{"formula": "outward diffusion of Cl at the Rh(110) surface", "case": "1.6 Cl atoms/nm², from its most stable site 2.15 to 4.3 Å deep to that on the surface", "xc": "RPBE on rescaled rev-vdW-DF2 geometries", "remark": "not checked against measurements; metastable, as a structure with a displaced host atom lies over 1 eV lower; a lower route may have been missed", "overall activation barrier E_a (not ZPE-corrected) [eV]": 0.23}
{"formula": "F-covered amorphous SiO2 (4.1 F atoms/nm²)", "case": "ligand transfer F* + Al(C2H5)3 → C2H5* + AlF(C2H5)2, which hands C2H5 to a top Si atom (originally bonded to 3 O and 1 F), surface unit cell of 1.45 nm²", "xc": "RPBE//r2SCAN+rVV10", "remark": "r2SCAN+rVV10 missed its lab check on barriers; a higher saddle may lie on the way; a more strongly bound state lies off this path; one patch of a glass that a learned potential made; the surface is metastable, as it has a lower form", "overall barrier including desorption (largest rise from any state to a later one) [eV]": 1.49}
{"formula": "inward diffusion of N at the Ru(10-10) surface", "case": "the most weakly bound atom of an adsorbed layer of 4.3 N atoms/nm² (3 per cell), with the others left on the surface, from its most stable site on the surface to that up to 2.15 Å deep", "xc": "rev-vdW-DF2", "remark": "not checked against measurements", "overall activation barrier E_a (not ZPE-corrected) [eV]": 1.57, "change in the energy barrier on including zero-point energy [eV]": 0, "attempt frequency ν_0 (T = 300 °C) [s⁻¹]": 6e+12}
{"formula": "α-phase Al2O3(0001) surface after hydroxylation, with an areal density of bridging OH of 15.3 nm⁻²", "case": "reaction O-H* + VOCl3 → O-VOCl2* + HCl (first ligand exchange), surface cell area 1.37 nm²", "xc": "ωB97M-V//r2SCAN+rVV10", "remark": "r2SCAN+rVV10 missed its lab check on barriers; a higher saddle may lie on the way; the path ends above the lowest product, and the step's own rise may be far lower; the saddle covers only a later part of the step", "overall energy barrier including desorption (largest rise from any state to a later one) [eV]": 0.49}
{"formula": "uncovered (010) surface of beta-phase Ga2O3", "case": "etch step *OH + *OH → *O + H2O(g) (H2O forming from OH and a neighbouring OH; once the site has reacted with 2 HCl), 1.37 nm² supercell", "xc": "r2SCAN+rVV10", "remark": "not checked against measurements; a higher saddle may lie on the way; includes a rearrangement after desorption; the initial surface may have a lower form; the saddle covers only a later part of the step; the surface is metastable, as it has a lower form", "overall energy barrier (largest increase from any state to a subsequent one, including desorption) [eV]": 2.50}